Simulation summary

| Compound | Symmetry | System | Functional | Remark | Result | measured |
|---|---|---|---|---|---|---|
| Na2Ga2O2SSe | Pm | neutral Se vacancy, 32-atom cell | r²SCAN+D3(BJ) | - | calculated largest energy gap near the Fermi level 2.560 eV; calculated E_gap (HOMO-LUMO) 2.560 eV | - |
| CaYAgAl | F-43m | - | r2SCAN meta-GGA | - | electronic density of states near the Fermi level (within about 0.4 eV) 0.518 states/eV per atom | - |
| Mg3GeSi4N8 | C2 | neutral Si vacancy (site 2 of 3), 32-atom cell, from the pure elements | r²SCAN+D3(BJ) | doubtful: it includes the strain energy of another functional's geometry | formation energy E_f 5.02 eV | - |
| LaAu2GaSn | P4/nmm | (100) surface, 9.1 Å film | HISS+SOC | - | vacuum work function 4.22 eV | - |
| PtTe | R-3m | - | DFT-LDA | - | electronic density of states near the Fermi level (within about 0.4 eV) 0.455 states/eV per atom | - |
| ScZrZn2 | P4/mmm | neutral missing Sc atom, 32-atom simulation cell | HSE06 hybrid DFT | - | electronic density of states near the Fermi level (within about 0.4 eV) 0.609 states/eV per atom | - |
| zeta-Nb2O5 | - | Y substituting for Nb, 8.33% Y doping | mBEEF | - | net spin magnetization integrated over the cell 2 Bohr magnetons; maximum atom-resolved spin moment 0.687 Bohr magnetons | - |
| Pt4S3Se5 | Cm | two-dimensional crystal, 2-layer-thick film | HSE06+D3 | - | cleaving energy 0.37 J m-2 | - |
| 6H-Ba4Ta2O9 | P6_3/m | Cs substituting for Ba (site 2 of 3), 1 out of 8 | r2SCAN meta-GGA | - | cell length a 6.102 Å; c-axis lattice parameter 17.46 Å; mean distance between the dopant and its 6 nearest neighbours 3.006 Å; relative change in volume per atom 5.876 % | - |
| BaIrRh2In4 | C2/m | - | PET-OMat-S (machine-learned potential) | - | volume per atom 23.1 Å^3/atom | - |
| GeGa2O4 | Ama2 | - | DD-r²SCANH | - | calculated largest energy gap near the Fermi level 5.942 eV; calculated E_gap (HOMO-LUMO) 5.942 eV | - |
| InGaSb2 | Pmc2_1 | (110) surface plane, film thickness 7.7 Å | DFT (PBEsol) | - | surface formation energy 0.41 J m-2 | - |
| B3AlNAs3 | Amm2 | - | DFT (PBEsol) | - | G_Hill 101.3 GPa; Hill Young's modulus EH 244.2 GPa; largest normal-mode wavenumber at the simulation cell's Brillouin-zone center 755.5 1/cm; Voigt-Reuss-Hill Poisson ratio ν_VRH 0.205; vL (polycrystal) 7.618 km s⁻¹; polycrystalline shear wave velocity 4.641 km s⁻¹ | - |
| CsBH4 | F-43m | - | r²SCAN+rVV10 | - | formation energy per atom -0.47 eV per atom | CsBH4 (Fm-3m): formation enthalpy -264 kJ/mol (298 K) |
| Hf3C2N | P-3m1 | (10-10) surface plane, film thickness 11.2 Å | HSE06 hybrid DFT | - | calculated bandgap 0.00 eV | - |
| D019 Fe3Sn | P6_3/mmc | Cd substituting for Fe, 1 out of 18 | DFT (PBEsol) | - | electronic density of states near the Fermi level (within about 0.4 eV) 0.792 states/eV per atom; spin polarization ratio near the Fermi energy -27.62 %; net spin magnetization integrated over the cell 38.05 Bohr magnetons; maximum atom-resolved spin moment 2.359 Bohr magnetons | - |
| Li4SrAs2 | R-3m | Bi substituting for As, 1 in 14 | r2SCAN meta-GGA | - | calculated largest energy gap near the Fermi level 1.245 eV; calculated E_gap (HOMO-LUMO) 1.245 eV | - |
| Ba2Pt5Au5 | Pmmm | Ca substituting for Ba (next to 6 Au and 12 Pt), 1 out of 4 | HLE17 | - | electronic density of states near the Fermi level (within about 0.4 eV) 0.328 states/eV per atom | - |
| DyS | Fm-3m | (110) surface, 3.9 Å film | r2SCAN meta-GGA | not the ground state | surface formation energy 1.04 J m-2 | - |
| TmPd2In | Fm-3m | Cd substituting for In, 25% Cd | DFT (PBEsol) | - | cell length a 6.664 Å; mean distance between the dopant and its 8 nearest neighbours 2.899 Å; relative change in volume per atom -0.251 % | - |
| GaGe2Bi | - | slab cut parallel to the (110) plane, around 8 angstroms thick, outermost bismuth swapped out for antimony | WC | - | vacuum work function 4.45 eV | - |
| Cs2CrF6 | Fm-3m | (110) surface, 6.3 Å film | PBEsol+SOC | - | net magnetic moment μ 0.22 μB/atom | - |
| CrB-type HfPt | - | neutral missing Pt atom, 24-atom simulation cell | r²SCAN+SOC | - | electronic density of states near the Fermi level (within about 0.4 eV) 0.530 states/eV per atom | - |
| MgCd2ZnTe4 | Pm | Al substituting for Zn, 1 out of 4 | DFT (PBEsol) | - | calculated largest energy gap near the Fermi level 0.853 eV; calculated E_gap (HOMO-LUMO) 0.000 eV | - |